{"compound": "BaF2(111) grown on NaCl(100)", "method": "r2SCAN+rVV10", "work of separation [J/m²]": 0.455, "shortest nearest-neighbor distance across the interface [Å]": 2.27, "interfacial dipole energy [eV]": -0.528}
{"compound": "MoSi2(110) grown on AlSb(111)B, coincidence cell 3", "method": "r2SCAN+rVV10", "remark": "this method failed a lab check: work of separation", "work of separation [J/m²]": 1.79}
{"compound": "tetragonal HfO2(101) grown on Hf2N2S(0001)", "method": "r2SCAN+rVV10", "work of separation [J/m²]": 2.94, "shortest nearest-neighbor distance across the interface [Å]": 2.05, "interfacial dipole energy [eV]": 0.182}
{"compound": "CaO(100) grown on Ca2GeO4(100)", "method": "r2SCAN+rVV10", "work of separation [J/m²]": 0.959, "shortest nearest-neighbor distance across the interface [Å]": 2.20, "interfacial dipole energy [eV]": 0.777}
{"compound": "I41/a CaZnF4(112) on P61 In2Se3(10-10)", "method": "r2SCAN+rVV10", "work of separation [J/m²]": 0.567, "shortest nearest-neighbor distance across the interface [Å]": 2.13, "interfacial dipole energy [eV]": -0.541}
{"compound": "Pbam Ru5Si3(010) on I41/amd NbBO4(100)", "method": "r2SCAN+rVV10", "remark": "this method failed a lab check: work of separation", "work of separation [J/m²]": 1.92}
{"compound": "Fm-3m Ir(110) on Cmcm YGe3(010)", "method": "r2SCAN+rVV10", "work of separation [J/m²]": 4.87, "shortest nearest-neighbor distance across the interface [Å]": 2.53, "contact potential V_c [eV]": 2.37}
{"compound": "SnO2(101) grown on hexagonal MoS2(0001)", "method": "r2SCAN+rVV10", "work of separation [J/m²]": 0.435, "shortest nearest-neighbor distance across the interface [Å]": 2.85, "interfacial dipole energy [eV]": 0.458}